Computed values

Within DFT-PBE, ordered Zr0.25Ti0.75Si in #6 (at a (100) biaxial strain of -2.4%, indices referred to the ordered structure's axes) is found to have a density of states within about 0.4 eV of the Fermi level of 0.386 states/eV per atom.

Within PET-OMAD-S (machine-learned potential), a neutral Ga_Al center in AlGaMgSe4 in #82 (35-site supercell, all Δμ = 0 relative to the elemental phases) is found to have a formation energy of 0.63 eV.